First-principles data

vdW-DF-C09 predicts that a neutral Ir vacancy in Fe2IrCo2NiGa2 [P-4m2] (32-atom cell) has a DOS within ~0.4 eV of E_F of 0.733 states/eV per atom, a spin polarization near E_F of -35.96 %, a total spin moment per cell of 32.36 μ_B and a maximum local spin moment of 2.688 μ_B. DFT-PBEsol predicts that Sc5Te2 [Cmcm] (remark: doubtful: it relaxed to a cell whose proportions differ from the given one's by over 8%) has a DOS within ~0.4 eV of E_F of 1.018 states/eV per atom. DFT (LDA) predicts that a vanadium dopant on a hafnium site in HfSnSe2Te2 [P-3m1] (1 in 4) has a DOS within ~0.4 eV of E_F of 0.297 states/eV per atom, a spin polarization near E_F of 31.80 % and a maximum local spin moment of 1.496 μ_B. r2SCAN+SOC predicts that Hf_Ti (site 2 of 3) in Ta4Ti3C7 [R3m] (16.7% Hf) has a DOS within ~0.4 eV of E_F of 0.273 states/eV per atom. v2-sregTM gives Sc3Si5 [P1] a DOS within ~0.4 eV of E_F of 0.312 states/eV per atom. DFT-PBEsol gives a neutral Mo vacancy (13-fold site) in Hf5Mo5Ge6 [P321] (32-atom cell) a DOS within ~0.4 eV of E_F of 0.640 states/eV per atom. MVS predicts that In3Ga3As2Sb4 [C222] has a DOS within ~0.4 eV of E_F of 0.338 states/eV per atom. DFT-PBEsol gives V_Mo^× (site 1 of 4) in TaW5Mo3 [P-1] (36-atom cell) a DOS within ~0.4 eV of E_F of 0.525 states/eV per atom. DFT-r2SCAN gives Ni_Pt (site 1 of 3) in monoclinic Pt3Si (1 in 24) a DOS within ~0.4 eV of E_F of 0.325 states/eV per atom. DFT-r2SCAN predicts that Ca substituting for Pd in PdAl2 [Fm-3m] (5% Ca) has a DOS within ~0.4 eV of E_F of 0.333 states/eV per atom. SG4 predicts that BaPt2Cu2Au [Cccm] has a DOS within ~0.4 eV of E_F of 0.427 states/eV per atom and an excess enthalpy over a mechanical mixture of P6/mmm BaPt2Au3 and P6/mmm BaPt2Cu3 of -11.52 meV atom⁻¹. DFT-HSE06 predicts that a neutral Rh-on-Ge antisite (site 1 of 2) in BaCaRh2Ge2 [P4mm] (24-atom cell) has a DOS within ~0.4 eV of E_F of 0.401 states/eV per atom.